[MACE-MPA-0 (machine-learned potential)] LiInAg₆O₄ (space group #166) (remark: doubtful: the cell and its end members may not have kept one structure): enthalpy of mixing ΔH_mix from the R3̄m end members LiAg₃O₂ and InAg₃O₂ = 30.50 meV atom⁻¹